1. NiCuAl (110) (F-43m), film 7.9 angstroms in thickness: PBE vacuum work function 4.4 eV
2. Ge2Sb2Se5 (P-3m1), 2D sheet, number of layers: 2: r2SCAN+rVV10 calculated band gap 0.4 eV
3. WTiC2, (11-20) slab, ~8 Å thick ({110} of the parent cubic lattice), outermost Ti replaced by Hf: PBE vacuum work function 3.7 eV
4. SmScIr4 (F-43m): PBEsol maximum local spin moment 5.266 Bohr magnetons
5. indium(II) sulfide (P63/mmc), 2D sheet, 1L nanosheet: HSE06@PBE EA 4.3 eV
6. Si3CGe2 (I-4m2): PBEsol (remark: doubtful) D(E) averaged from about 0.4 eV below to about 0.4 eV above EF 0.136 states/eV per atom
7. Mn2Fe3 (100) (C2/m), film 3.5 angstroms in thickness: LDA (remark: doubtful) average nearest-neighbor distance ⟨dNN⟩ 2.184 Å, slab thickness d between the centres of the outermost atoms 2.286 Å, shortest nearest-neighbor distance 2.145 Å
8. MgO (Fm-3m), (001) surface, 8.4 Å film: LDA ionization potential (IP) 5.4 eV [lab value: MgO (Fm-3m): ionisation energy 6.7 eV (MIES)]
9. GaAlN2 (C222), -1.5% biaxial epitaxial strain on (110), i.e. {100} referred to the cubic parent cell: PBEsol cell parameter a 4.377 Å, lattice parameter b 4.514 Å, unit-cell edge length c 4.356 Å
10. In5GaAlN7 (R3m): PBE cell parameter a 3.452 Å, unit-cell edge length c 59.63 Å
11. Ga3AlAs4 (P3m1), neutral point defect V_Ga (site 1 of 3), supercell of 32 atoms: r2SCAN net spin magnetization integrated over the cell 0.906 Bohr magnetons, maximum local spin moment 0.156 Bohr magnetons
12. HfSn2GeO8 (Cmm2), neutral point defect V_O (site 1 of 4), 24-atom cell, chemical potentials of the pure elements: MACE-MPA-0 (machine-learned potential) defect formation energy 4.0 eV
13. B20 AlPt (P213), (001) surface, 7.3 Å film: PBEsol surface energy per unit area 1.6 J/m2
14. BeZn2S2Se (P3m1): r2SCAN mean atomic volume 19 Å³ per atom
15. TiTaSi4 (001) (P2/c), film 8.3 angstroms in thickness: PBEsol average nearest-neighbor distance ⟨dNN⟩ 2.509 Å, slab thickness d between the centres of the outermost atoms 7.310 Å, shortest nearest-neighbor distance 2.474 Å
16. In6Ga2PAs7 (Pm), neutral point defect P_i, 32-atom cell, chemical potentials of the pure elements: SevenNet-l3i5 (machine-learned potential) defect formation energy 2.1 eV
17. Al8N5P3 (P3m1): r2SCAN+rVV10 D(E) averaged from about 0.4 eV below to about 0.4 eV above EF 0.043 states/eV per atom
18. MoW2Sn6 (C222): vdW-DF-cx (remark: doubtful: it includes the strain energy of another functional's geometry) formation energy 0.4 eV per atom
19. HfSn2 (P6222), Ti substituting for Hf, 11.1% Ti: PBEsol D(E) averaged from about 0.4 eV below to about 0.4 eV above EF 0.419 states/eV per atom
20. Ti3CN2 (001) (Immm), film 9.0 angstroms in thickness: PBEsol D(E) averaged from about 0.2 eV below to about 0.2 eV above EF 0.473 states/eV per atom
21. CdHg3Se4 (P-42m), neutral Hg vacancy (site 2 of 2), under -0.5% of biaxial strain in the (001) plane, 32-atom cell, from the pure elements: PBEsol+D3 (remark: doubtful: it includes the strain energy of another functional's geometry) defect formation energy 2.3 eV
22. HfTi2Se6, neutral point defect V_Ti in a sheet, supercell of 36 atoms: PBEsol vacuum work function 5.9 eV
23. WMoS4 (P-6m2): PBE+D3(BJ) theoretical density 6.512 g/cm^3, average nearest-neighbor distance ⟨dNN⟩ 2.403 Å, cell parameter a 3.151 Å, unit-cell edge length c 12.10 Å, average distance from S to its 3 nearest neighbors 2.403 Å
24. Ti2Mo5 (C2/m): r2SCAN mean atomic volume 16 Å³ per atom